DFT results

1. Si(OSiH3)(OH)F-OSiH3 + HF2⁻ + NH4⁺ reaction (aqueous, Si-O cleavage, SiO2 cluster model), associative route in 1 M pre-associated etchant with 3 extra explicit solvent waters: ωB97M-V/SMD//B3LYP-D4 (remark: this method missed its lab check) reactant complex (RC) electronic energy relative to infinitely separated reactants -35.4 kJ mol⁻¹, electronic energy of the first saddle point (Si–F bond formation) measured from the separated reactants -44.0 kJ mol⁻¹, relative electronic energy of the first intermediate (adduct, separated reactants = 0) -63.7 kJ mol⁻¹, electronic energy of the second reaction intermediate (adduct) measured from the reactants at infinite separation -40.4 kJ mol⁻¹, electronic energy of the third transition state (Si–O bond breaking) with respect to the separated reactants -29.5 kJ mol⁻¹, ΔEel(separated reactants → product complex) -73.0 kJ mol⁻¹
2. diamond cubic Si (space group Fd-3m), interstitial Cu, charge 0, spin 1/2, about Td symmetry, nucleus: Si with 4 Si at 2.36 to 2.39 Å and 1 Cu at 2.42 Å, 2.42 Å from the atom with the most spin, mean of 4 alike: PBEsol on HSE06 geometries (remark: probably depends on the cell's size) net spin within the atom's Voronoi cell 0.017 electrons
3. MoF6 adsorbed on Si-terminated tetragonal MoSi2(112) precovered with 7.3 H per nm², 1.24 nm² cell: r2SCAN+rVV10//rev-vdW-DF2 (remark: the same calculation in rev-vdW-DF2 missed its lab check on clean surfaces; the layer rearranges into a higher form than its reference, and a lower one may exist; a ligand has nearly left the adsorbed molecule) energy of adsorption (negative = exothermic) -2.78 eV, change in adsorption energy relative to the clean surface (positive = weaker binding) 0.37 eV
4. GaEt3 adsorbed on bare rutile SnO2(110), undissociated, 0.78 molecules/nm²: r2SCAN+rVV10 (remark: partly dissociated, with a bond stretched by over 18%; the gap nearly closes, so it's sensitive to the cell and method; at best metastable, as a reacted form is lower in r2SCAN+rVV10) adsorption energy contribution from nonlocal vdW correlation -0.63 eV